Computed values

formula; space group; case; theory; remark; result
Ga6As5Sb; R3; Si substituting for Ga (site 3 of 4), 1 in 12; r2SCAN+D3(BJ); doubtful: it includes the strain energy of another functional's geometry; substitutional energy 1.78 eV
TiMg(110) surface; Pm-3m; 14.1-Å-thick slab; DFT-r2SCAN; -; density of states within about 0.2 eV of the Fermi energy 1.463 states/eV per atom